First-principles data

low-cristobalite SiO2 (101) facet terminated by single silanols at 4.9/nm², C atom (in C4H13N2O3Si; bonded to 3 H and N; one of 3 alike) of the adsorbed product of the step O-SiH(NMe2)2* + O3 → O-SiH(NMe2)(NMeCH2-OOOH)* (earlier: SiH(NMe2)3 binds at O-H and loses NMe2 as HNMe2), coverage 0.61 per nm²
functional: r2SCAN ΔSCF on r2SCAN+rVV10 geometries
remark: not checked against measurements; the product may have lower forms
C 1s XPS chemical shift vs. gas-phase SiH[N(CH3)2]3 (C bonded to 3 H and N): 0.26 eV
initial-state C 1s CLS (ref.: C bonded to 3 H and N in gas-phase TDMAS, SiH(NMe2)3): 0.87 eV
final-state (screening) part of the C 1s shift relative to C bonded to 3 H and N in gaseous SiH(NMe2)3: -0.61 eV

OH⁻-mediated scission of the Si-O bond in Si(OH)3-OH, in water, 1 further explicit water, etchant at 1 mol/L, associative path
functional: PBE0-D3(BJ)/SMD//B3LYP-D4
remark: this method missed its lab check; with so few waters the separated reactants lie too high, so the etchant seems too reactive
Gibbs free energy of the reactant complex relative to the separated reactants at 25 °C: -29.8 kJ mol⁻¹
Gibbs free energy of the first transition state (Si-O bond formation and H transfer) relative to the separated reactants at 25 °C: 23.3 kJ mol⁻¹
G(adduct intermediate) − G(separated reactants) at 25 °C: -8.3 kJ mol⁻¹
free energy of the second transition state (Si–O bond breaking and hydrogen transfer) with respect to the isolated reactants at 25 °C: 23.1 kJ mol⁻¹
Gibbs free energy change from the separated reactants to the product complex at 25 °C: -28.7 kJ mol⁻¹

Cu monomer at an A step (square microfacet) on Re(0001)
functional: transition-state theory on RPBE with r2SCAN+rVV10's prefactor
remark: the same calculation in r2SCAN+rVV10 missed its lab check on barriers; only a scale, as the barrier is under 3 kT
on-terrace surface-diffusion hopping rate per path at 400 °C: 1.7e+11 s⁻¹

hydroxylated m-ZrO2(-111) with 4.5 bridging OH per nm², reaction O-H* + Zr(MeCp)2Me(OMe) → O-Zr(MeCp)2(OMe)* + CH4 (first ligand exchange), 1.33 nm² cell
functional: transition-state theory on rev-vdW-DF2//r2SCAN+rVV10
remark: r2SCAN+rVV10 missed its lab check on barriers
log10 k for the surface reaction of the adsorbed reactant (k in s⁻¹, 100 °C): 7.0
log10 k for the surface reaction of the adsorbed reactant (k in s⁻¹, 200 °C): 8.3
log10 k for the surface reaction of the adsorbed reactant (k in s⁻¹, 300 °C): 9.2
log10 k for the surface reaction of the adsorbed reactant (k in s⁻¹, 400 °C): 9.8